{"formula": "RbHClF", "sg": "Ima2", "xc": "DFT (PBEsol)", "formation energy [eV per atom]": -1.8}
{"formula": "O₆PbSrTi₂", "sg": "Amm2", "xc": "DFT (r2SCAN)", "formation energy [eV per atom]": -3.0}